Simulation summary

Task: estimate the PBE0-D3(BJ)//ωB97X-D3(BJ) result for the product complex of the gas-phase silylation Ta(CH3O)5 + SiH4 → Ta(CH3O)4(SiH3) + CH3OH (singlet) (remark: not checked against measurements).
Answer: H$_{rel}$ (298 K, separated reactants as zero) 66.2 kJ/mol

Task: estimate the PW6B95-D3(BJ)//ωB97X-D3(BJ) result for an intermediate in the gas-phase ligand metathesis Hf(CH$_{3}$O)$_{2}$(CH$_{3}$)$_{2}$ + Al(CH$_{3}$)$_{3}$ → Hf(CH$_{3}$O)(CH$_{3}$)$_{3}$ + Al(CH$_{3}$O)(CH$_{3}$)$_{2}$ (singlet state, old and new bonds both present) (remark: not checked against measurements).
Answer: H$_{rel}$ (298 K, separated reactants as zero) -105.7 kJ/mol

Q: What does ωB97M-V//ωB97X-D3(BJ) give for the reactant complex of the gas-phase protolysis TaHCp2(OH)2 + H2O → TaCp2(OH)3 + H2 (spin multiplicity 1) (remark: not checked against measurements)?
A: The H$_{rel}$ (298 K, separated reactants as zero) is -33.5 kJ/mol.

Task: estimate the ωB97M-V//ωB97X-D3(BJ) result for the product complex for the gas-phase ligand-exchange reaction GaH(C$_{2}$H$_{5}$)$_{2}$ + AlH$_{3}$ → GaH$_{2}$(C$_{2}$H$_{5}$) + AlH$_{2}$(C$_{2}$H$_{5}$) (spin multiplicity 1) (remark: not checked against measurements).
Answer: H$_{rel}$ (298 K, separated reactants as zero) -133.1 kJ/mol

Task: estimate the r²SCAN-D4//ωB97X-D3(BJ) result for the reactant complex of the gas-phase ligand exchange PtHF5 + AlH3 → PtH2F4 + AlH2F (triplet) (remark: not checked against measurements; a species has a lower, rearranged form; strong spin-orbit coupling is left out).
Answer: H$_{rel}$ (298 K, separated reactants as zero) -371.7 kJ/mol

Q: What does PW6B95-D3(BJ)//ωB97X-D3(BJ) give for the reactant complex of the gas-phase protolysis Ir(acac)3 + CH3OH → Ir(CH3O)(acac)2 + Hacac (singlet; Hacac: acetylacetone (enol), acac: acetylacetonate) (remark: not checked against measurements)?
A: The H$_{rel}$ (298 K, separated reactants as zero) is -33.7 kJ/mol.

Q: What does ωB97M-V//ωB97X-D3(BJ) give for the reactant complex of the gas-phase ligand exchange Ru(CH2CHCH2)2(cod) + AlCl3 → Ru(CH2CHCH2)(cod)Cl + Al(CH2CHCH2)Cl2 (singlet; cod: 1,5-cyclooctadiene) (remark: not checked against measurements)?
A: The H$_{rel}$ (298 K, separated reactants as zero) is -67.7 kJ/mol.

Q: What does PBE0-D3(BJ)//ωB97X-D3(BJ) give for the reactant complex of the gas-phase abstraction Rh(EtCp)(chd) + Br → Rh(cyclo[C(CH2CH2)CHCHCHCH])(chd) + HBr (doublet; chd: 1,3-cyclohexadiene) (remark: not checked against measurements)?
A: The H$_{rel}$ (298 K, separated reactants as zero) is -107.2 kJ/mol.

Q: What does r²SCAN-D4//ωB97X-D3(BJ) give for an intermediate of the gas-phase ligand exchange Ni(CH2CHCH2)2 + SiH3N(CH3)2 → Ni(CH2CHCH2)(N(CH3)2) + SiH3CH2CHCH2 (singlet state, old and new bonds both present) (remark: not checked against measurements)?
A: The H$_{rel}$ (298 K, separated reactants as zero) is 55.6 kJ/mol.

Q: What does r²SCAN-D4//ωB97X-D3(BJ) give for the prereaction complex for gas-phase formation of Al(C$_{2}$H$_{5}$)$_{2}$(CH$_{3}$S) and C$_{2}$H$_{6}$ from Al(C$_{2}$H$_{5}$)$_{3}$ and CH$_{3}$SH by protonolysis (spin multiplicity 1) (remark: not checked against measurements)?
A: The H$_{rel}$ (298 K, separated reactants as zero) is -63.4 kJ/mol.

Q: What does ωB97M-V//ωB97X-D3(BJ) give for the reactant complex for gas-phase oxidative addition of HF to Ru(CO)$_{4}$ to give RuHF(CO)$_{4}$ (spin multiplicity 1) (remark: not checked against measurements)?
A: The H$_{rel}$ (298 K, separated reactants as zero) is -26.9 kJ/mol.

Task: estimate the PBE0-D3(BJ)//ωB97X-D3(BJ) result for the reactant complex of the gas-phase ligand exchange Ta(CH3)3Cl2 + Ga(CH3)3 → Ta(CH3)4Cl + Ga(CH3)2Cl (singlet) (remark: not checked against measurements).
Answer: H$_{rel}$ (298 K, separated reactants as zero) 17.0 kJ/mol

Task: estimate the PBE0-D3(BJ)//ωB97X-D3(BJ) result for the reactant complex of the gas-phase protolysis IrF6 + CH3C(O)OH → Ir(CH3C(O)O)F5 + HF (quartet) (remark: not checked against measurements; strong spin-orbit coupling is left out).
Answer: H$_{rel}$ (298 K, separated reactants as zero) 17.2 kJ/mol

Q: What does PBE0-D3(BJ)//ωB97X-D3(BJ) give for the reactant-complex minimum on the gas-phase potential energy surface for the protolysis AlCl3 + CH3C(O)OH → Al(CH3C(O)O)Cl2 + HCl (spin multiplicity 1) (remark: not checked against measurements)?
A: The H$_{rel}$ (298 K, separated reactants as zero) is -152.5 kJ/mol.

Task: estimate the r²SCAN-D4//ωB97X-D3(BJ) result for the entrance complex for the ScBr$_{2}$ + GeH$_{3}$Br abstraction channel of the gas-phase ScBr$_{3}$ + GeH$_{3}$ reaction (doublet state) (remark: not checked against measurements).
Answer: H$_{rel}$ (298 K, separated reactants as zero) -54.5 kJ/mol

Q: What does r²SCAN-D4//ωB97X-D3(BJ) give for the prereaction complex for gas-phase formation of Ta(NH$_{2}$)$_{2}$F$_{3}$ and HF from Ta(NH$_{2}$)F$_{4}$ and NH$_{3}$ by protonolysis (spin multiplicity 1) (remark: not checked against measurements)?
A: The H$_{rel}$ (298 K, separated reactants as zero) is -99.0 kJ/mol.